Calculated properties

[r²SCAN] tetragonal BaGe2P2 [P4_2mc]: mass density = 4.57 g/cm^3, E_hull (compound itself excluded from the hull) = -21 meV/atom, atomisation energy per atom = 3.94 eV atom⁻¹ [experiment: density = 4.6 g/cm³ (single crystal, measured density)]
[revTPSS] rhombohedral Ti2NbMo2 [R-3m]: magnetic moment = 0.00 Bohr magnetons per atom
[r²SCAN] cubic Fe6Ga2B [Fm-3m], (211) face: E_surf = 1.88 J/m²
[r²SCAN] orthorhombic TiSn2 [Fddd], (001) face: E_surf = 0.92 J/m²
[HSE] monoclinic Sr4LaO(BO3)3 [Cm]: computed energy band gap = 5.72 eV
[r²SCAN] rhombohedral Sc3Fe7B2 [R-3m]: modulus of elasticity in shear = 89 GPa, Young's modulus = 222 GPa
[r2SCAN+rVV10] chalcopyrite copper aluminum disulfide, (101) face: E_surf = 0.78 J/m²
[HSE] monoclinic Rb2CoPd2S4 [C2/m]: ΔHf = -0.88 eV atom⁻¹
[r²SCAN] FeNi4 [I4/m]: magnetic moment = 1.16 Bohr magnetons per atom [experiment: Ni0.8Fe0.2 (alloy, Fm-3m): saturation moment per atom = 1 μB]
[r²SCAN] orthorhombic Cr5Ga [Cmmm]: modulus of elasticity in shear = 114 GPa, Young's modulus = 255 GPa
[r2SCAN+rVV10] monoclinic Rb3DyO3 [C2/m]: volume per atom = 23.3 Å³ per atom
[derived from HSE06 under pressure (with r2SCAN's cells and pressures)] CaGe(BO3)2 [R-3]: drop in the HSE06 lowest direct gap relative to the band gap on expanding the volume by 1% = 31.6 meV
[diffusion Monte Carlo on cohesion (with LDA's fixed nodes)] tetragonal calcium tungstate [I4_1/a]: diffusion Monte Carlo cohesive energy = 6.26 eV atom⁻¹
[r²SCAN] orthorhombic V2RuB2 [Cmmm]: mass density = 7.52 g/cm^3, E_hull (compound itself excluded from the hull) = 12 meV/atom, atomisation energy per atom = 6.33 eV atom⁻¹, density of states at the Fermi level = 0.61 per eV per atom
[r2SCAN+rVV10] Ca3TeO6 [P21/c], (10-1) surface: E_surf = 1.59 J/m²
[PBEsol+DMFT at 600 K with a fixed double counting] hexagonal LaVGe3 [P6_3/mmc]: DMFT magnetic-ion character of the band-edge states (lesser of the two edge values, 0 if there is no gap or a broad band defines it) = 0.00 %
[PBEsol+DMFT at 600 K with a fixed double counting] hexagonal YRh3B2 [P6/mmm]: DMFT magnetic-ion character of the band-edge states (lesser of the two edge values, 0 if there is no gap or a broad band defines it) = 0.00 %
[r2SCAN+rVV10] monoclinic Sn5Se6 [C2/m], (10-1) face: E_vac − EF = 4.67 eV
[r²SCAN] hexagonal Ti3Te4 [P6_3/m], (10-10) face: E_surf = 0.44 J/m²
[r2SCAN+U] ZnV3O7 [Pnma]: bulk modulus B0 = 81 GPa
[r2SCAN+U+rVV10] Y2CuGe4O12 [P-1]: volume per atom = 13.0 Å³ per atom
[r²SCAN] cubic CaZn3Pt4O12 [Im-3], (310) face (remark: may be polar): E_surf = 1.43 J/m²
[r²SCAN] tetragonal PbMg2F6 [P4/mmm]: magnetic moment = 0.00 Bohr magnetons per atom
[HSE06 with spin-orbit coupling] cubic SrPd3O4 [Pm-3n]: Eg,dir − Eg (HSE06+SOC) = 0.00 eV, HSE06 band gap reduction due to spin-orbit coupling = 0.08 eV